## cubic Ba$_{4}$YCu$_{3}$O$_{9}$ [No. 223]
r2SCAN results
unscreened Drude plasma energy: 2.78 eV
lowest volume plasmon energy E$_{p}$: 1.27 eV
width Δ(ħω) of the transparency band above the plasmon: 0.07 eV
solar-weighted absorptance of an optically thick sample: 75 %
visible light transmittance of a 10 nm film: 90 %
⟨ε$_{2}$^inter⟩ (800–2500 nm): 0.62

## tetragonal BaBr$_{2}$F$_{8}$ (barium tetrafluorobromate) [No. 82]
r2SCAN results
elastic stiffness C11: 33.4 GPa
elastic stiffness C12: 15.5 GPa
elastic stiffness C13: 16.8 GPa
elastic stiffness C33: 22.4 GPa
elastic stiffness C44: 8.2 GPa
elastic stiffness C66: 8.2 GPa

## tetragonal FeNiPt$_{2}$ [No. 123]
r2SCAN results
site-resolved magnetic moment (Fe): 3.30 Bohr magnetons
site-resolved magnetic moment (Ni): 0.95 Bohr magnetons
site-resolved magnetic moment (Pt): 0.39 Bohr magnetons

## hexagonal WNiP$_{2}$ [No. 194]
r2SCAN results
zz component of the W electric-field-gradient tensor in its principal axis system: -9.42 ×10²¹ V/m²
(V$_{xx}$ − V$_{yy}$)/V$_{zz}$ at the W site: 0.00
zz component of the Ni electric-field-gradient tensor in its principal axis system: -2.15 ×10²¹ V/m²
(V$_{xx}$ − V$_{yy}$)/V$_{zz}$ at the Ni site: 0.00
Ni quadrupolar coupling constant C$_{Q}$ (absolute value): 8.41 MHz
highest Ni NQR frequency: 4.21 MHz

## hexagonal NbRuGa [No. 189]
r2SCAN results
average volume per atom: 15.4 Å³/atom

## La3CoAl2O9 [P-3m1]
r2SCAN+U results
average volume per atom: 10.9 Å³/atom

## monoclinic Sc$_{6}$O$_{5}$N [No. 12]
r2SCAN results
average Bader volume per Sc atom: 9.5 Å3
average Bader volume per O atom: 12.4 Å3
average Bader volume per N atom: 13.7 Å3

## rhombohedral ZnWF$_{6}$ [No. 148]
r2SCAN+U results
valence-band effective DOS at 300 K: 1.5e+21 cm⁻³
valence-band separation E$_{v1}$ − E$_{v2}$ within the VBM spin channel: 0.00 eV
ΔE to VB top of opposite spin: 2.95 eV

## monoclinic Tl$_{2}$CO$_{3}$ (thallium carbonate) [No. 12]
r2SCAN+rVV10 results
m$_{e}$* (4° from a*): 1.2 m0
electron effective mass perpendicular to that direction: 0.47 m0

## tetragonal ScNi$_{4}$Sn$_{6}$ [No. 121]
r2SCAN results
avg. Bader charge (Sc): 1.51 e
avg. Bader charge (Ni): -0.49 e
avg. Bader charge (Sn): 0.08 e

## Mg3PtIn [C2/m]
r2SCAN results
ε′(633 nm): -11
imaginary part of the dielectric function at 633 nm: 21

## trigonal Nb$_{3}$Mn$_{8}$Rh [No. 156]
r2SCAN results
Mn–Mn nearest-neighbor distance: 2.42 Å
Nb–Nb nearest-neighbor distance: 2.85 Å
d$_{NN}$(Nb–Rh): 2.85 Å